According to r2SCANh, LiNb13O33 (C2/m) has a theoretical energy band gap of 3.07 eV.
According to HSE06 hybrid DFT, orthorhombic CsDyCdTe3 (Cmcm) (remark: 4f levels left out) has a theoretical direct band gap of 2.26 eV.